DFT results

With ωB97M-V/C-PCM//B3LYP-D4, we obtain for the aqueous cleavage of the Ge-H bond of GeH(SiH3)2-H (a cluster model of SiGe) by water (helped by H3PO4) (3 further explicit waters, etchant at 1 mol/L, direct path with no adduct) (remark: this method missed its lab check; the change with temperature is unreliable; ωB97M-V's barriers for Ge and SiGe are far above those from measured etch rates) a per-bond log10 TST rate (rate in s⁻¹) for 1 M etchant at T = 80 °C of -11.2 and a per-bond log10 TST rate (rate in s⁻¹) for 1 M etchant at T = 160 °C of -8.4.